1. one Cl atom on free-standing monolayer 1H-WSe2 with one Se vacancy in the upper face: RPBE-D3(0) on r²SCAN+rVV10 geometries (remark: r2SCAN+rVV10 missed the one such barrier measured; bonds of the sheet break open; partly strain, at r2SCAN+rVV10's lattice constant) TS energy for crossing the sheet (free-atom reference) 4.17 eV, energy relative to ½ Cl₂ at the transition state for passing through 5.47 eV, transition-state energy for passing through, relative to an adatom on the pristine sheet 5.22 eV
2. the reaction HCOOH* → COOH* + H* on Ru(0001) precovered with 2.9 PF3 per nm², 1.02 nm² cell: optB88-vdW//rev-vdW-DF2 (remark: the same calculation in rev-vdW-DF2 missed its lab check on clean surfaces' barriers; any barrier to entering the layer is left out) ETS − E(gas-phase reactant) -0.54 eV
3. bare α-Al2O3(1-102), ordered monolayer of C6H6O (R-OH → RO* + H*, R = phenyl, H* on a surface anion): optB88-vdW on rev-vdW-DF2 geometries (remark: this kind of calculation missed its lab check) optimal packing density in terms of energy per molecule, comparing 2.74 and 4.11 2.74 molecules/nm²
4. substrate-free Hf₀.₅Zr₀.₅O₂ film 6 cation layers thick, cut parallel to the (101) plane of the tetragonal P42/nmc crystal, indexed on a 3.6 × 3.6 × 5.2 Å cell, Hf and Zr in alternate planes, bare, 2 Sc for Hf and 1 O vacancy per 45 Å² cell, dopants in the second cation layer: PBEsol on r²SCAN+rVV10 geometries (remark: the same calculation in r2SCAN+rVV10 missed its lab check; the doped film is only metastable; the doped film is only metastable with the dopants in the middle; includes a rearrangement of a face with the dopants in the middle) E_seg relative to the middle of the film (negative means favorable) -0.483 eV per Sc